First-principles data

compound  symmetry  case  functional  result
NbGaSr₂O₆  I4/m, No. 87  (100) surface plane, top layer a half layer of O, then a half layer of O and Sr₂GaNbO₂  r2SCAN  outer atoms move out from slab middle (O) -0.15 Å
SrAg2Te2  P-3m1  (0001) surface, ending in Ag over Te  r2SCAN+rVV10  outer atoms move out from slab middle (Ag) -0.59 Å
BiCd₂O₆As  Cmc2₁, No. 36  (010) surface plane, top layer 2 O, then OAs  r2SCAN  outer atoms move out from slab middle (O) -0.35 Å
SnIn₂ZnSb₄  I4̄2m, No. 121  (001) surface plane, top layer a half layer of In, then 2 Sb  r2SCAN+rVV10  outer atoms move out from slab middle (In) -1.36 Å
Zr₆CO  P3̄1c, No. 163  (0001) surface plane, top layer a half layer of O, then 3 Zr  r2SCAN  outer atoms move out from slab middle (O) -0.37 Å
DyMg  Pm-3m  (111) surface, ending in half a plane of Mg over Dy  r2SCAN  outer atoms move out from slab middle (Mg) -0.25 Å
Ba4InP4  P42/nmc  (100) surface, ending in Ba (out of BaP) over P (out of BaP) and Ba2InP2  r2SCAN+rVV10  outer atoms move out from slab middle (Ba) -0.12 Å
Cs₂RbFeC₆N₆  P2₁/c, No. 14  (010) surface plane, top layer N (out of CN₂), then CN (out of CN₂), C, Cs, N, C, RbFe, C, N, Cs, C, CN₂, CN₂ and C  r2SCAN  outer atoms move out from slab middle (N) -0.24 Å
W2C  P-31m  (11-21) surface, ending in half a plane of C over 3 W  r2SCAN  outer atoms move out from slab middle (C) -0.22 Å
barium molybdate (BaMoO₄)  I4₁/amd, No. 141  (101) surface plane, top layer O, then Mo, O and 2 O  r2SCAN  outer atoms move out from slab middle (O) -0.16 Å
L12 ScPd3  Pm-3m  (111) surface, ending in ScPd3 over ScPd3  r2SCAN  outer atoms move out from slab middle (Sc) -0.13 Å; outer atoms move out from slab middle (Pd) -0.02 Å
Cd₂HgS₃  Cmc2₁, No. 36  (110) surface plane, top layer HgCdS₂, then Cd₂S₂  r2SCAN+rVV10  outer atoms move out from slab middle (S) 0.11 Å; outer atoms move out from slab middle (Hg) -0.30 Å; outer atoms move out from slab middle (Cd) -0.56 Å